Simulation summary

AuGe3Te4 (space group Amm2) by r2SCAN+rVV10 -> ρλ product along the least favorable axis 20.4 ×10⁻¹⁶ Ω m²